Compound, Case, Theory, Remark, Result
glassy phosphosilicate network of composition Si₃₂P₄O₇₄ with 0.125 P atoms per Si, "reaction P=O + NH3 → P(NH2)-OH of one molecule with one P=O bond, representative site with d(P=O) = 1.46 Å, nearest-neighbour O at 1.46, 1.55, 1.57 and 1.58 Å from the attacked P, =O atom bound to 1 P", rev-vdW-DF2 on r²SCAN+rVV10 geometries, "barely checked against measurements; the glass is a bond-switching model; other bonds change too; probably about 0.2 eV too low, to judge by coupled cluster on molecules; includes the molecule's move from another atom, where it may react more easily", energy barrier relative to the most stable pre-reaction complex at the bond 1.48 eV
Si(100)-(2×1):Cl with Cl–Si–Si–Cl dimers, "O atom (in C4H12HfO4; bonded to C and Hf; one of 2 alike) of reacted Hf(OMe)4 (turned into C4H12Cl2HfO4 (with Cl2 from the slab, on Si)), surface concentration Γ = 0.85 nm⁻²", r²SCAN ΔSCF on r²SCAN+rVV10 geometries, "its lab check passed, but had no case like this; other products may be lower", "EB(O 1s) (adsorbate-free surface E_vac = 0, calibrated to one experimental line) 536.58 eV"